First-principles data

1. Ba2Au3Si in Pmm2, Ag substituting for Au (next to 2 Si), 1 in 12: HSE06 ΔE_sub 0.81 eV
2. Ba2AgAuSb2 in P-6m2, neutral Ag-on-Ba antisite, 24-atom cell, from the pure elements: HSE06 (remark: doubtful: it includes the strain energy of another functional's geometry) E_form 3.83 eV
3. Cr₂GaC in R3̄m, rhombohedral, neutral Cr vacancy, periodic cell with 28 atoms: PBEsol average outward breathing displacement of the defect's nearest neighbours -0.050 Å, displacement d_max of the most displaced host atom 0.085 Å
4. NbTe₄ in P4/mcc, tetragonal: HSE06 computed Eg 0.00 eV [expt.: band gap 0 eV (metallic, no gap)]
5. SrTa₄O₁₁ in P6₃22, hexagonal: HSE06 computed largest spacing between adjacent energy levels near the Fermi level 5.096 eV, computed occupied-unoccupied gap 5.096 eV
6. Hf₂ZrNbN₄ in Pmm2, orthorhombic, neutral Nb antisite on the Hf site (site 2 of 2), periodic cell with 32 atoms: r2SCAN average outward breathing displacement of the defect's nearest neighbours 0.033 Å, displacement d_max of the most displaced host atom 0.139 Å
7. (100)-oriented CsSrCl₃ surface in P4/mbm, tetragonal, slab thickness = 11.6 Å: HSE12s CBM depth below vacuum 1.86 eV
8. ordered In₀.₅Ga₀.₅S₀.₅Te₀.₅ in R3m, rhombohedral, 2D sheet, 3L: LDA direction-averaged hole mass mh (harmonic mean) 2.009 m0